When unstrained MnB2 (P6/mmm) is measured, the ordered moment is 2.6 μB (for Mn, 77 K). With AM05, we obtain for MnB2 (P6/mmm) (+3% biaxial strain in the (0001) plane, other dimensions held) a density of states within about 0.4 eV of the Fermi level of 0.265 states/eV per atom, a largest spin moment on one atom of 2.280 μB, an energy relative to the unstrained cell of 29.14 meV/atom and a mean in-plane stress, positive in tension of 20.08 GPa. With PW91, we obtain for Li₂HfWO₆ (R3) (-3% uniaxial strain along [0001]) (remark: doubtful) a hole mass (harmonic mean over directions) of 2.829 m_e. With GW (G0W0 from PBE), we obtain for InAl₂BN₄ (P3m1) a calculated smallest direct gap of 1.985 eV. With PET-OMat-S (machine-learned potential), we obtain for Zr₂NbCN₂ (I4mm) a shear modulus (Hill average) of 144.9 GPa, a Young's modulus (Hill average) of 363.1 GPa, an elastic constant C11 of 428.2 GPa, an elastic constant C12 of 192.4 GPa, an elastic constant C13 of 122.8 GPa and an elastic constant C33 of 473.5 GPa.